DFT results

1. barium tantalum oxide (BaTa2O6) (P4/mmm): HSE06+BSE index of refraction at 589 nm (excitons included) 2.360
2. In2Ga2SSe3 (Pm), -3% biaxial strain in the (001) plane, other dimensions held: HSE06+D3(BJ) (remark: without LO-TO splitting) highest Γ-point phonon frequency 333 1/cm
3. 2H-SiGe: PET-MAD-S 1.6 (machine-learned potential) formation enthalpy 0.03 eV atom⁻¹
4. GeSi7 (I-42m): DFT (r2SCAN) volume per atom 20.4 Å³ per atom